First-principles data

crystal	space group	functional	result
ZrCuSiAs	P4/nmm	r²SCAN	zz component of the Zr electric-field-gradient tensor in its principal axis system 1.71 ×10²¹ V/m²; η of the EFG at Zr 0.00; Zr quadrupolar coupling constant CQ (absolute value) 7.27 MHz; maximum zirconium nuclear quadrupole resonance (NQR) frequency 2.18 MHz; zz component of the Cu electric-field-gradient tensor in its principal axis system 1.64 ×10²¹ V/m²; η of the EFG at Cu 0.00
TaFeGe	No. 62	r²SCAN	zz component of the Ge electric-field-gradient tensor in its principal axis system 1.41 ×10²¹ V/m²; η of the EFG at Ge 0.40; Ge quadrupolar coupling constant CQ (absolute value) 6.68 MHz; maximum germanium nuclear quadrupole resonance (NQR) frequency 1.10 MHz